Computed values

| Compound | Space group | System | Method | Result |
|---|---|---|---|---|
| Cu2GeSe2S | Cc | - | HSE06 | computed band gap 0.72 eV |
| Bi3AlS6 | #11 | - | r2SCAN+rVV10 | bulk modulus 25 GPa |
| RbLa20Ag3S32 (001) | #82 | - | r2SCAN | surface energy 0.69 J/m2 |
| MgAg2Cd | Fm-3m | - | r2SCAN | density 8.01 g/cm³; energy above competing phases -8 meV/atom; cohesive energy 2.28 eV/atom; states at Fermi level 0.26 per eV per atom |
| Ca2Pd3Ge (10-11) | #166 | - | r2SCAN | surface energy 1.09 J/m2 |
| YTi4N4 | I4/m | - | r2SCAN | density 5.36 g/cm³; energy above competing phases 102 meV/atom; cohesive energy 6.38 eV/atom; states at Fermi level 0.32 per eV per atom |
| Er2PdGa3 | #8 | - | PBEsol | formation energy -0.81 eV/atom |
| Cs4BaCl6 | #167 | - | r2SCAN+rVV10 | shear modulus 8 GPa; Young's modulus 19 GPa |
| Ag2HgSiSe3S | Cm | - | HSE06 | computed least direct gap 1.20 eV |
| Ca4PtCu3 | #25 | - | r2SCAN | formation energy -0.36 eV/atom |
| ZrNiGe2 (102) | #129 | no spin | PBEsol | work function 4.32 eV |
| Co2PS3 | #4 | - | r2SCAN | bulk modulus 135 GPa |
| Nb2C | #62 | isolated Mg impurity | r2SCAN | heat of solution of Mg on Nb's site 1.81 eV; heat of solution of Mg on Nb's site at saturation 1.81 eV; change of volume by one atom of Mg on Nb's site 0.5 Å³ |
| Pd2Cu | Immm | - | r2SCAN | mean surface energy of the equilibrium shape 1.606 J/m²; flatness of the equilibrium shape 1.01; elongation of the equilibrium shape 1; sphericity of the equilibrium shape 0.93; formation energy of a 5 nm particle 0.120 eV per atom |
| Ti3Re2Ni | #123 | - | r2SCAN | magnetic moment 0.00 μB/atom |
| ReBe16Sn15As32 | #81 | - | r2SCANh | formation energy -0.23 eV/atom |